DFT results

r²SCAN+SOC predicts that CaLiBi in P6_3/mmc, #194 has a formation energy from the elements of -0.9 eV per atom.

PET-OMat-S (machine-learned potential) gives In6Se3S2 in R-3m, #166 a mean atomic volume of 26 Å³/atom.

HISS predicts that Zr8OsRu in P-1, #2 (+1.6% axial strain along [001] at fixed cross-section) has a calculated band gap of 0.0 eV.

HSE06 predicts that wurtzite-stannite Cu2CdGeS4 in Pmn21 (+1% biaxial strain in the (010) plane, other dimensions held) has an average nearest-neighbour interatomic distance of 2.302 Å, a d_min(S–first shell) of 2.237 Å and a distance from S to its farthest first-shell neighbor of 2.580 Å.

r2SCAN predicts that TaNb2Cr4Mo in Pmmm, #47 has a density of states N(E) averaged over approximately EF ± 0.2 eV of 0.632 states/eV per atom, a GH of 79.31 GPa, a Hill-averaged Young's modulus of 212.8 GPa, a Poisson's ratio (Voigt–Reuss–Hill average) of 0.342, a longitudinal sound speed in the polycrystalline material of 5.843 km s⁻¹ and a shear sound speed (polycrystalline) of 2.866 km s⁻¹.

r²SCAN+SOC gives In3PAs2 in Imm2, #44 (remark: doubtful: it includes the strain energy of another functional's geometry) a formation energy from the elements of -0.4 eV per atom.

OFR2 predicts that Sn4CSi3 in Amm2, #38 (+0.5% (001) biaxial strain) has a density of states N(E) averaged over approximately EF ± 0.2 eV of 0.102 states/eV per atom.

PBE+U predicts that Sr3Mn2O7 in I4/mmm has a magnetic moment of 0.0 μ_B/atom.

PBEsol gives Co5AlCu in I4mm (+1.6% biaxial strain in the (001) plane) a magnetic moment of 0.9 μ_B/atom.

HSE06 gives Cs2AlGaC4O12 in P-1, #2 (uniaxial strain ∥ [100]: -2%) a strong optical absorption onset E_onset at 10 μm⁻¹ of 7.154 eV, a power reflection coefficient at 589 nm of 5.576 %, an index of refraction at 589 nm of 1.618, a 589 nm extinction coefficient of 0.000, an index of refraction at 193 nm of 1.846 and a 193 nm extinction coefficient of 0.006.

PBEsol predicts that TaNbCN in R-3m (+2.4% uniaxial strain along [0001]) has a mean atomic volume of 11 Å³/atom.

LDA gives Ti2Cu3Ag3 in Pmm2, #25 (+1.2% (001) biaxial strain) a density of states N(E) averaged over approximately EF ± 0.2 eV of 0.732 states/eV per atom.

PET-OMat-S (machine-learned potential) predicts that Fe6BSi2 in P-62m, #189 (remark: without LO-TO splitting) has a highest optical phonon frequency at Γ of 603 cm^-1.

SCAN predicts that Pt3Ni3GeSi5 in P4mm, #99 has a density of states N(E) averaged over approximately EF ± 0.4 eV of 0.267 states/eV per atom.

SCAN gives Au2CdGeSe4 in Amm2, #38 a density of states N(E) averaged over approximately EF ± 0.2 eV of 0.391 states/eV per atom.

PBEsol predicts that CsRbHgTe in F-43m, #216 has a mean atomic volume of 40 Å³/atom.